Simulation summary

α-PbO2-type TiO2 with 2 Ca for Ti and 2 O vacancies in 8 formula units (lowest-energy config. found, stress σ = 0, s.g. P1) was studied in HSE06 on r²SCAN+rVV10 geometries (remark: not checked against measurements; the α-PbO2-type cell is probably only metastable; the α-PbO2-type cell is partly reconstructed; the α-PbO2-type cell's phonons weren't tested), where its calculated band gap equals 4.46 eV.

wurtzite Al0.67Sc0.33N doped with Be on 18.8% of cation sites and charge-compensated by vacancies on 6.25% of the N sites (zero external stress, random alloy modelled by one Al23Sc16Be9N45 SQS) was studied in DFT-LDA (remark: the same calculation in HSE06 missed its lab check), where its calculated band gap (counting any defect levels) equals 1.83 eV.

polar orthorhombic HfO2 (space group Pca2_1) with 12.5% of the cations replaced by Y and 12.5% by Ta (zero stress, single Hf24Y4Ta4O64 SQS, homogeneous polarization switching via Pbcm, O ions crossing the cation planes) was studied in HSE06 on r²SCAN+rVV10 geometries, where its calculated band gap (at the transition state) equals 5.10 eV.

Within HSE06 on r²SCAN+rVV10 geometries, the anatase polymorph of TiO2 with 1 O-site vacancy and substitution of 1 Ti by Ba per 12 formula units (lowest-energy config. found, stress σ = 0, s.g. P1) (remark: not checked against measurements; the anatase cell is partly reconstructed) is found to have a calculated band gap of 4.21 eV.

Within HSE06 on r²SCAN+rVV10 geometries, tetragonal ZrO2 in P42/nmc with Sc at 6.25% of the cation sites, compensating O vacancies at 1.56% and non-compensating O vacancies at 1.56% of the O sites (zero external stress, random alloy modelled by one Zr30Sc2O62 SQS) (remark: not checked against measurements) is found to have a calculated band gap (counting any defect levels) of 2.09 eV.

Ca-Hf co-doped h-BN-like GaN (8.33% Ca, 8.33% Hf of cation sites), constrained to be planar (zero external stress, random alloy modelled by one Ga40Ca4Hf4N48 SQS) was studied in DFT-LDA (remark: the same calculation in HSE06 missed its lab check), where its calculated band gap (counting any defect levels) equals 1.41 eV.

YAlO3 in Pnma was studied in DFT-LDA (remark: this method missed its lab check), where its calculated band gap equals 5.67 eV.

Within r²SCAN+rVV10, t-BaTiO3, 180° domain wall, (110) wall plane (with a and b clamped to SrTiO3) (remark: not checked against measurements) is found to have a calculated band gap (of a single domain, on the supercell's k-mesh) of 2.32 eV, a calculated band gap (with the walls, on the supercell's k-mesh) of 2.31 eV, an E_VBM − E_VBM(single domain) of 0.00 eV and an Ec − Ec(single domain) of -0.01 eV.

Within DFT (PBEsol), wurtzite AlN doped with 16.7% La on the cation sites ((0001) layer biaxially strained by -3%, one Al40La8N48 quasirandom cell, no configurational averaging) (remark: the same calculation in HSE06 missed its lab check) is found to have a calculated band gap (counting any defect levels) of 2.24 eV.

Within HSE06 on r²SCAN+rVV10 geometries, monoclinic (P21/c) HfO2 with Ca on 3.12% of the cation sites and compensating vacancies on 1.56% of the O sites (clamped to the polar phase's (111) plane at -1% biaxial strain, in its own lowest orientation, one quasi-random Hf31CaO63 cell) (remark: not checked against measurements; the monoclinic phase is strongly distorted) is found to have a calculated band gap (counting any defect levels) of 5.46 eV.

Within HSE06 on r²SCAN+rVV10 geometries, the anatase polymorph of TiO2 with 1 O-site vacancy and substitution of 2 Ti by Al per 8 formula units (lowest arrangement found, (101) film at +2% biaxial strain, space group P-1) (remark: not checked against measurements; for one orientation of the dopants) is found to have a calculated band gap of 4.37 eV.

Within r2SCAN meta-GGA, rocksalt-structured AlN with substitutional La at a cation fraction of 8.33% (zero external stress, random alloy modelled by one Al44La4N48 SQS) (remark: the same calculation in HSE06 missed its lab check) is found to have a calculated band gap (counting any defect levels) of 2.77 eV.